We ran G0W0 with spin-orbit coupling on Ti2PbO6 (space group #12) and found that its calculated energy gap is 2.21 eV.
When Pb4(CO3)Cl6·H2O (space group P21/m) is calculated with HSE06 hybrid DFT, the calculated energy gap is 4.55 eV.
When SnSi2O6 (space group #15) is calculated with r2SCAN meta-GGA, the calculated energy gap is 4.09 eV.
We ran HSEsol on ordered Mg0.25Cd0.75Te (space group #38) and found that its calculated energy gap is 1.83 eV.
When Bi7La8Ca8Ba8AsO48 (space group #12) is calculated with r²SCANh, the calculated energy gap is 3.70 eV.
We ran HSE06 hybrid DFT on K16Si8TeSe7S16 (space group #8) and found that its calculated energy gap is 3.42 eV.
In the lab, CaO (Fm-3m) shows a band gap of 7.0 eV (NaCl type, approximate value). When calcium oxide (start: r²SCAN) is calculated with GW (G0W0 from r²SCAN), the calculated energy gap is 6.45 eV.
We ran r2SCAN meta-GGA on dolerophanite (copper oxysulfate) and found that its calculated energy gap is 1.10 eV.
When Ag2HgGeTe2S2 (space group C2) is calculated with HSE06 hybrid DFT, the calculated energy gap is 0.75 eV.
When Bi2Ge2O7 (space group #12) is calculated with HSE06 hybrid DFT, the calculated energy gap is 3.16 eV.
When Gd5Pt2Sb (space group I4/mcm) is calculated with r2SCAN meta-GGA, the calculated energy gap is 0.00 eV.
When Ta3N5 (space group Cmcm) is calculated with TASK, the calculated energy gap is 1.99 eV.
When La2CoO4 (space group P42/ncm) is calculated with HSE06 hybrid DFT, the calculated energy gap is 2.93 eV.
When NbCu2AgSe4 (space group #111) is calculated with HSE06 hybrid DFT, the calculated energy gap is 2.15 eV.
When yttrium pentaborate (space group #14) is calculated with HSE06 hybrid DFT, the calculated energy gap is 7.40 eV.
We ran r²SCAN+U on Mg2VO3 (space group Immm) and found that its calculated energy gap is 2.56 eV.